DFT (r2SCAN) gives Ti on the Al site at the coincidence interface between Al3Sc(111) and N-terminated TiN(111) (minimum-energy site, areal solute density 1/0.87 nm⁻², commensurate 1:4 surface cells, θ = 0°, ε(TiN) = -3.4%, -3.4%) (remark: an idealized interface, with no sites tried inside the TiN) a minimum Ti-N distance from the solute of 2.01 Å, a Hirshfeld magnetic moment on the Ti solute atom of 0.00 μB and a V_Voronoi of the Ti solute of 12.9 Å³.
ωB97M-V//r2SCAN+rVV10 predicts that the reaction Ca* + 2 F* + Ga(NMe2)3(g) → Ca vacancy + CaF(NMe2)(g) + GaF(NMe2)2(g) at a top Ca atom (originally bonded to 7 F) on CaF2 surface with (111) orientation (1.52 nm² slab cell) (remark: r2SCAN+rVV10 missed its lab check on which materials etch) has an overall reaction energy per atom removed of 7.64 eV.
r2SCAN ΔSCF gives an In atom (neighbours O at 2.07, 2.08, 2.11, 2.12 and 2.26 Å; nearest metal Ga at 3.02 Å; 2.19 Å from the defect) at an O vacancy (charge +2; the missing O was bonded to 2 In and 1 Ga; nearest metals Ga at 2.1 Å, In at 2.2 Å, In at 2.4 Å, Ga at 2.9 Å and Ga at 3.4 Å) in amorphous oxide of In and Ga in the atomic ratio 1:2 (remark: not checked against measurements; a learned potential made the glass; without the cell's charged background, about 0.2 eV higher per unit of positive charge) an In 3d binding energy relative to the average for indium in the defect-free film of -0.05 eV.
PBEsol on HSE06 geometries gives a Rh_Hf center in ordered Hf0.5Zr0.5O2 (space group Pc) (polar orthorhombic phase, Hf and Zr in alternate (001) planes, charge -2, spin 1/2, about C1 symmetry, nucleus: Hf with 7 O at 2.07 to 2.24 Å, 3.55 Å from the atom with the most spin) an atomic spin population (Voronoi partitioning) of 0.001 electrons.